First-principles data

CuScS2 (space group No. 122), +1.12% shear strain between [001] and [110] by PBEsol → static εr 11.5
Cu2SiS3 (space group No. 44) by PET-OMAD-S (machine-learned potential) → atomic volume 17.1 Å³ per atom
SrCaTi2N4 (space group No. 99) by vdW-DF2 → atomic volume 14.8 Å³ per atom
SiH3I (space group No. 31), at 1.5 GPa by r2SCAN+D3(BJ) → minimum optical phonon frequency ω_min at the Γ point (imaginary modes negative) 47.15 cm-1
TiSe3 (space group No. 11) by TM (remark: doubtful: it includes the strain energy of another functional's geometry) → E_f -0.91 eV per atom
LaTi2Si2C (space group No. 123) by PET-OMAD-S (machine-learned potential) → atomic volume 16.5 Å³ per atom
CaIn2S3O (space group No. 8) by WC (remark: doubtful: it includes the strain energy of another functional's geometry) → E_f -1.24 eV per atom
ReAg8 (space group No. 139) by MACE-MPA-0 (machine-learned potential) → shear modulus (VRH average) 33.90 GPa, Hill-averaged Young's modulus 91.12 GPa, second-order elastic constant C11 148.0 GPa, second-order elastic constant C12 55.07 GPa, second-order elastic constant C13 87.55 GPa, second-order elastic constant C33 119.9 GPa